DFT results

| Crystal | Space group | Functional | net magnetic moment μ [μB per atom] |
|---|---|---|---|
| InOF | Fddd | HSE06 | 0.00 |